Simulation summary

Cu2GaAlTe4 (space group I-42m), neutral Cu-on-Al antisite, 32-atom cell, from the pure elements by HSE06 (remark: doubtful: it includes the strain energy of another functional's geometry) → formation energy E_f 1.85 eV